Calculated properties

DFT (PBEsol) run on iron diantimonide (FeSb2) in Pnnm, (010) slab, 6.4 Å film (remark: doubtful) finished: nearest-neighbor distance averaged over all atoms = 2.466 angstrom, distance between the top and bottom atomic planes of the slab = 5.191 angstrom, smallest interatomic separation = 2.439 angstrom
HSE06@PBE run on SnGeSSe in Pmc2_1, 2D sheet, 1 layer finished: calculated minimum direct energy gap = 2.047 eV
PBE+D3(BJ) run on PtHfS4 in P2/m, 2D sheet, 3 layers (remark: doubtful: the cells may differ in a second way, such as a distortion that only some of them made, so their differences needn't come from the stated change) finished: nearest-neighbor distance averaged over all atoms = 2.436 angstrom, thickness d from the bottommost to the topmost atom = 14.27 angstrom, average interlayer distance d = 5.605 angstrom
DFT (PBEsol) run on AlCu in P21/m finished: smallest interatomic separation = 2.501 angstrom
DFT (PBEsol) run on NiPd2IrSi2 in P3m1, (11-20) slab, 7.9 Å film finished: nearest-neighbor distance averaged over all atoms = 2.364 angstrom, distance between the top and bottom atomic planes of the slab = 6.176 angstrom, smallest interatomic separation = 2.322 angstrom
DFT (PBEsol) run on Al2AsSb in P-4m2 finished: lattice parameter a = 4.188 angstrom, cell length c = 5.931 angstrom
MEAM (force field) run on niobium carbide (NbC) in P6_3/mmc, (11-20) slab, 7.8 Å film finished: specific surface energy = 2.59 J m-2; vs expt.: NbC (Fm-3m): mean surface energy 2.35 J/m²
TASK run on GeSi4C5 in I-4m2, neutral C interstitial, 50-atom cell finished: total spin moment per cell = 2 Bohr magnetons, highest spin moment of any atom = 0.265 Bohr magnetons